Calculated properties

With r2SCAN+rVV10, we obtain for Gd2BiI2 (space group P-3m1) a bulk modulus B0 of 25 GPa.
With r2SCAN+rVV10, we obtain for CuAu-ordered copper indium sulfide a bulk modulus B0 of 78 GPa. As measured, CuInS2 (chalcopyrite, I-42d) has a bulk modulus of 71.1 GPa.
Calculations on Na6Mo10O33 (space group P-1) with r²SCAN yield a bulk modulus B0 of 42 GPa.
With r²SCAN, we obtain for silver bismuth tetraiodide (AgBiI4) (space group Imma) a bulk modulus B0 of 12 GPa.